Simulation summary

TiNbTe3 in Cm
functional: r2SCAN+rVV10
theoretical band gap: 0.00 eV

Mg2Nb11Sb3 in Pmm2
functional: r2SCAN+rVV10
incompressibility: 157 GPa

Ba2HgGe in Fm-3m, (321) surface plane
functional: DFT-r2SCAN
remark: perhaps lowered by a distortion
surface energy γ: 0.51 J m-2

Bi4SeS2 in R-3m
functional: r2SCAN+rVV10
energy width of the hyperbolic regime: 0.00 eV
CIELAB chroma C*ab: 8
L*: 73
a* value: -1
colour coordinate b*: -8
solar absorptance αs (flat surface): 53 %